Cu2HgSiS2TeSe (P1) by r²SCAN -> me* 0.11 m₀
Mg2YPO6 (R3) by TASK -> me* 1.28 m₀
C4H6Cl10Si4 (P-1, triclinic) by r²SCAN+D3(BJ) (remark: doubtful: the cell isn't fully relaxed) -> me* 0.86 m₀
C16H11BrO (P2_1/c, monoclinic), at 3 GPa by TASK (remark: doubtful) -> me* 5.94 m₀